Formula & Space group & System & Functional & Remark & Density of states within about 0.4 eV of the Fermi level [states/eV per atom] \\
\hline
SnNbS$_2$Se$_2$ & P$\bar{1}$, #2 & - & HSE06+D3(BJ) & - & 0.289 \\
La2Cu4Ge3As & P4mm & Zn substituting for Ge (site 1 of 3), 1 in 9 & LDA & - & 0.290 \\
PtIr$_5$W$_2$ & Amm2, #38 & v$_{\mathrm{W}}^{×}$ defect (site 1 of 2), 32 atoms/cell & LDA & - & 0.587 \\
Y$_5$Ge$_3$O & P6$_3$/mcm, #193 & - & optB86b-vdW & - & 0.415 \\
Sn$_4$In$_2$CuAu & P2/m, #10 & - & r2SCAN & - & 0.417 \\
PdCr$_3$N & Pm$\bar{3}$m, #221 & O$_{\mathrm{N}}$ defect, x_O = 12.5% & vdW-DF2 & not the ground state; doubtful & 1.261 \\
Y5Si3 & P63/mcm & Re substituting for Si, 1 in 12 & PBEsol & - & 0.689 \\
Nb4W2RuCu & R-3m & Ta substituting for W, 1 in 8 & r2SCAN & - & 0.555 \\